Computed values

Crystal, Space group, System, Theory, Remark, Result
α-quartz O2Si, -, "complex formed by a P dopant on a Si site and a C dopant on a Si site (PSi–CSi), charge 0, spin 1/2, about C1 symmetry, nucleus: O with 1 C at 1.35 Å and 1 Si at 1.61 Å, 1.35 Å from the atom with the most spin", HSE06, this charge is never the stable one, isotropic ¹⁷O HFCC -51.3 MHz; electron–nuclear dipolar coupling constant T for ¹⁷O (A∥ = A_iso + 2T) -14.9 MHz; e²qQ/h for ¹⁷O -10.1 MHz; EFG asymmetry parameter η 0.04; atomic spin population (Voronoi partitioning) 0.087 electrons; s-orbital spin population in the atom's PAW sphere 0.005 electrons
alpha-Al2O3, -, "complex formed by a N dopant on an O site and a C dopant on an Al site (NO–CAl), charge +1, spin 1/2, about C1 symmetry, nucleus: O with 4 Al at 1.83 to 1.97 Å, 2.66 Å from the atom with the most spin", PBEsol on HSE06 geometries, this charge is never the stable one, isotropic ¹⁷O HFCC -4.62 MHz; electron–nuclear dipolar coupling constant T for ¹⁷O (A∥ = A_iso + 2T) -6.08 MHz; e²qQ/h for ¹⁷O 2.19 MHz; atomic spin population (Voronoi partitioning) 0.036 electrons
monoclinic HfO2, P21/c, "Ti on Hf's site next to a vacancy of O, charge 0, spin 1, on the O site with 3 Hf at a mean 2.08 Å, about C1 symmetry, nucleus: O with 3 Hf at 2.05 to 2.10 Å, 3.65 Å from the atom with the most spin", r2SCAN on HSE06 geometries, in a test radical the isotropic part was over 25% off the all-electron value, isotropic ¹⁷O HFCC -4.45 MHz; electron–nuclear dipolar coupling constant T for ¹⁷O (A∥ = A_iso + 2T) -1.39 MHz
wurtzite OZn, P6_3mc, "complex formed by a vacancy on the Zn sublattice and a F dopant on an O site (VZn–FO), charge +1, spin 1, about Cs symmetry, nucleus: O with 3 Zn at 1.90 Å, 3.43 Å from the atom with the most spin", HSE06, -, isotropic ¹⁷O HFCC -5.59 MHz; electron–nuclear dipolar coupling constant T for ¹⁷O (A∥ = A_iso + 2T) -4.47 MHz; e²qQ/h for ¹⁷O 2.39 MHz; EFG asymmetry parameter η 0.03; atomic spin population (Voronoi partitioning) 0.060 electrons; s-orbital spin population in the atom's PAW sphere 0.002 electrons
HfZrO4, Pc, "vacancy of Hf next to a vacancy of O, polar orthorhombic phase, Hf and Zr in alternate (001) planes, charge -1, spin 1/2, on the O site with 2 Hf and 1 Zr at a mean 2.11 Å, about C1 symmetry, nucleus: O with 2 Zr at 2.04 to 2.15 Å and 1 Hf at 2.07 Å, 2.72 Å from the atom with the most spin", r2SCAN on HSE06 geometries, this charge is never the stable one; in a test radical the isotropic part was over 25% off the all-electron value, isotropic ¹⁷O HFCC -4.59 MHz; electron–nuclear dipolar coupling constant T for ¹⁷O (A∥ = A_iso + 2T) -3.52 MHz
monoclinic Ga2O3, -, "Co dopant on a Ga site (CoGa), charge -1, spin 3/2, on the Ga site with 6 O at a mean 2.00 Å, about Cs symmetry, nucleus: O with 2 Ga at 1.81 Å and 1 Co at 2.00 Å, 2.0 Å from the atom with the most spin", DD-PBE0 on HSE06 geometries, -, isotropic ¹⁷O HFCC -17.4 MHz; electron–nuclear dipolar coupling constant T for ¹⁷O (A∥ = A_iso + 2T) -1.68 MHz; e²qQ/h for ¹⁷O 5.84 MHz; atomic spin population (Voronoi partitioning) 0.043 electrons
baddeleyite (O2Zr), -, "vacancy on the Zr sublattice (VZr), charge -1, spin 1/2, about C1 symmetry, nucleus: O with 1 O at 1.31 Å and 1 Zr at 2.75 Å, part of the defect and with the most spin", PBEsol on HSE06 geometries, the state is in doubt, isotropic ¹⁷O HFCC -23.6 MHz; electron–nuclear dipolar coupling constant T for ¹⁷O (A∥ = A_iso + 2T) -94.9 MHz; e²qQ/h for ¹⁷O 16.3 MHz; atomic spin population (Voronoi partitioning) 0.571 electrons